[r²SCAN] ordered Hf0.25Ti0.75N [R-3m, no. 166], uniaxial strain ε = +1% along [0001]: unit-cell parameter a = 3.050 Å, cell length c = 30.11 Å, density ρ = 7.766 g cm⁻³, mean NN distance = 2.153 Å, minimum distance from Ti to its nearest neighbors = 2.138 Å, largest Ti–ligand distance in the first coordination shell = 2.163 Å
[GGA-PBE] scheelite-type NaO4I [I41/a], -1.5% biaxial strain in the (001) plane: unit-cell parameter a = 5.351 Å, cell length c = 12.39 Å, density ρ = 4.005 g cm⁻³, mean NN distance = 1.921 Å, minimum distance from Na to its nearest neighbors = 2.524 Å, largest Na–ligand distance in the first coordination shell = 2.671 Å; vs lab value: unstrained NaO4I (scheelite type, I41/a): a = 5.32, c = 11.93 Å; unstrained NaO4I (tetragonal, I41/a): density 4174 kg/m³ (298 K)
[GGA-PBEsol] Bi2RuAlO6 [Fm-3m, no. 225], under 2 GPa: unit-cell parameter a = 7.666 Å, density ρ = 9.467 g cm⁻³, mean NN distance = 2.049 Å, minimum distance from O to its nearest neighbors = 1.873 Å, largest O–ligand distance in the first coordination shell = 1.959 Å, volumetric strain = -0.954 %
[GGA-PBE] Mn2NiZnAl4 [Pmmm], -3% biaxial strain in the (001) plane: unit-cell parameter a = 2.724 Å, b lattice parameter = 5.444 Å, cell length c = 7.124 Å, density ρ = 5.374 g cm⁻³, mean NN distance = 2.599 Å, minimum distance from Mn to its nearest neighbors = 2.575 Å
[GGA-PBE] ordered As2Se1.5S1.5, two-dimensional crystal (remark: doubtful): unit-cell parameter a = 4.534 Å
[PBE+D3(BJ)] WNbO4 [P-6m2, no. 187], (0001) plane strained biaxially by -2%: unit-cell parameter a = 2.834 Å, cell length c = 9.940 Å, density ρ = 8.182 g cm⁻³, mean NN distance = 2.041 Å, minimum distance from W to its nearest neighbors = 2.044 Å, largest W–ligand distance in the first coordination shell = 2.044 Å
[GGA-PBE] Ba2Si3C [R32]: unit-cell parameter a = 8.859 Å, cell length c = 13.82 Å, density ρ = 3.934 g cm⁻³, mean NN distance = 2.377 Å
[GGA-PBEsol] Li2CuBi [Fm-3m], at 8 GPa: unit-cell parameter a = 6.156 Å, density ρ = 8.155 g cm⁻³, mean NN distance = 2.666 Å
[r²SCAN] TaVWN3 [Amm2, no. 38], under 6 GPa: unit-cell parameter a = 2.795 Å, b lattice parameter = 2.846 Å, cell length c = 14.72 Å, density ρ = 12.98 g cm⁻³, mean NN distance = 2.140 Å, minimum distance from Ta to its nearest neighbors = 2.149 Å
[GGA-PBEsol] Li2TaNbO6 [I4mm], -0.75% biaxial strain in the (001) plane: unit-cell parameter a = 5.479 Å, cell length c = 8.134 Å, density ρ = 5.219 g cm⁻³, mean NN distance = 1.924 Å, minimum distance from Li to its nearest neighbors = 2.090 Å, largest Li–ligand distance in the first coordination shell = 2.090 Å
[PBE+D3(BJ)] ordered Hf0.5Ti0.5Te2 [P-3m1, no. 164]: unit-cell parameter a = 3.792 Å, cell length c = 12.93 Å, density ρ = 7.598 g cm⁻³, mean NN distance = 2.811 Å, minimum distance from Ti to its nearest neighbors = 2.765 Å, largest Ti–ligand distance in the first coordination shell = 2.765 Å
[GGA-PBEsol] ordered Ge0.25Si0.75O2 [Immm, no. 71]: unit-cell parameter a = 5.463 Å, b lattice parameter = 5.991 Å, cell length c = 6.040 Å, density ρ = 4.786 g cm⁻³, mean NN distance = 1.778 Å